Ni2InSnBi2 (space group #132) by PET-OMat-S (machine-learned potential) -> elastic Debye temperature θD 162.2 K
TaMoCo5Al (space group Amm2) by DFT (LDA) -> electronic DOS in a window of about ±0.4 eV centered on the Fermi energy 0.868 states/eV per atom
tetratantalum hafnium pentacarbide (space group #87), F-on-C substitution (next to 2 Hf and 4 Ta), 1 in 15 by DFT-PBEsol -> energy of substitution -1.3 eV
Pt4Pd5In4 (space group #2), neutral vacant Pd site (site 3 of 3), 26-atom cell by optB88-vdW -> electronic DOS in a window of about ±0.4 eV centered on the Fermi energy 0.439 states/eV per atom
Na2SrCoO4 (space group #82), (100)-oriented surface, 8.5 Å film by DFT-r2SCAN -> magnetic moment 0.4 μ_B/atom
BaGa3Si (space group #107), neutral Ba self-interstitial, 45-atom cell, from the pure elements by r²SCAN+SOC (remark: doubtful: it includes the strain energy of another functional's geometry) -> formation energy 4.0 eV
Mg4NiZn (space group #69), Ga-on-Zn substitution, 1 in 4 by r²SCAN+SOC (remark: doubtful: it includes the strain energy of another functional's geometry) -> energy of substitution -0.3 eV
HP2-silicon disulfide (space group #14), Li-on-Si substitution (site 2 of 3), 1 in 12 by DFT-r2SCAN -> energy of substitution 1.7 eV
distrontium cuprate (space group #71), H-on-O substitution (next to 2 Cu), 6.67% H by DFT-PBEsol -> electronic DOS in a window of about ±0.4 eV centered on the Fermi energy 0.155 states/eV per atom
CsGeO6I (space group #149), neutral vacant O site, 27-atom cell, from the pure elements by DFT-HSE06 -> formation energy 1.4 eV
barium magnesium fluoride (space group #36), (010)-oriented surface, 21.9 Å film by DFT-PBEsol -> VBM depth below vacuum 8.0 eV
Ta3W2Mo3 (space group #166), Nb-on-Ta substitution, 1 in 12 by vdW-DF (remark: doubtful: it includes the strain energy of another functional's geometry) -> energy of substitution 0.1 eV
Zr5NbC5 (space group #12), (100)-oriented surface, 4.9 Å film by r²SCAN+SOC -> electronic DOS in a window of about ±0.2 eV centered on the Fermi energy 0.572 states/eV per atom
MgMoFe4 (space group #216), neutral Mo antisite on the Fe site, 24-atom cell by r²SCAN+rVV10 (remark: doubtful) -> electronic DOS in a window of about ±0.4 eV centered on the Fermi energy 0.644 states/eV per atom, spin polarisation in the vicinity of the Fermi level 19.44 %, net spin magnetisation per cell 29.11 μB, highest spin moment of any atom 2.483 μB
Sc6Ru5Ge (space group #71) by optB88-vdW (remark: doubtful: it includes the strain energy of another functional's geometry) -> E_f -0.7 eV atom⁻¹
Ti2V2W3 (space group #166) by DFT-HSE06 -> calculated energy band gap 0.0 eV
Ba2Sr4Te5S (space group #2) by HSE12s -> mean atomic volume 38 Å³/atom
Na2MgSnSe4 (space group I-4), (100) surface, 6.9 Å film by DFT-HSE06 -> CBM depth below vacuum 3.6 eV
Ir4Rh (space group #166) by DFT-HSE06 (remark: doubtful: it includes the strain energy of another functional's geometry) -> E_f 0.0 eV atom⁻¹
ZrS2Br2 (space group P-1), sheet, 2 layers by r²SCAN+D3(BJ) -> CBM depth below vacuum 4.6 eV
HfTa2Nb2C5 (space group #12), (001)-oriented surface, 10.0 Å film by DFT-HSE06 -> work function φ 3.7 eV
Pd4CuIn (space group #12), (110)-oriented surface, 10.4 Å film by DFT-PBEsol -> surface energy σ 1.8 J/m^2
Ca3Au9Sn2 (space group #12) by DFT-HSE06 -> electronic DOS in a window of about ±0.4 eV centered on the Fermi energy 0.319 states/eV per atom
HfIrAl2 (space group #63) by rev-vdW-DF2 (remark: doubtful: it includes the strain energy of another functional's geometry) -> E_f -0.8 eV atom⁻¹
ytterbium nickel borocarbide (space group #139) by DFT-PBEsol -> calculated energy band gap 0.0 eV [lab value: band gap = 0 eV (a metal, no gap)]
SrHg2InSb (space group #12) by DFT-r2SCAN -> E_f -0.4 eV atom⁻¹
La8Ir3 (space group #148), (0001)-oriented surface, 8.1 Å film by mTASK -> work function φ 1.3 eV
BaNi3Ga2 (space group #2), (001)-oriented surface, 13.9 Å film by vdW-DF -> work function φ 2.5 eV
KMnCO3F (space group #188), neutral vacant K site, 42-atom cell by DFT-r2SCAN (remark: not the ground state) -> mean outward NN displacement Δr around the defect 0.095 Å, maximum displacement of a host atom from its unrelaxed position 0.109 Å
Cs2BiF6 (space group #164), (10-10)-oriented surface, 5.6 Å film by DFT (LDA) (remark: doubtful: it includes the strain energy of another functional's geometry) -> surface energy σ 0.3 J/m^2
Rb2ReI6 (space group Fm-3m), (111) surface, 6.5 Å film by DFT (LDA) (remark: not the ground state) -> VBM depth below vacuum 5.5 eV
Ta4Mo4S2Se13I (space group #8) by DFT-r2SCAN -> electronic DOS in a window of about ±0.4 eV centered on the Fermi energy 0.411 states/eV per atom